DFT results

reaction Co(CH3CH(CH3)NCHCNCH(CH3)CH3)(iPr-dad)* → Co(iPr-dad)* + CH3CH(CH3)NCHCNCH(CH3)CH3* on Co/Si-terminated CoSi2(110), iPr-dad: 1,4-diisopropyl-1,4-diazabutadiene by optB88-vdW//rev-vdW-DF2 (remark: the same calculation in rev-vdW-DF2 missed its lab check) → activation energy from the adsorbed reactant 1.01 eV